Cs₃Bi₂Cl₆F₃ (P3̄m1) / DFT-HSE06 / V/N: 30.7 Å3/atom
Ba₂Ru₃O₁₀ (C2/m) / DFT-r2SCAN / shear modulus μ: 54 GPa / Young modulus: 139 GPa
NaSrBr₃ (R3̄) / DFT-r2SCAN / shear modulus μ: 7 GPa / Young modulus: 19 GPa
VBO4 (I-4) / r²SCAN+U / V/N: 13.9 Å3/atom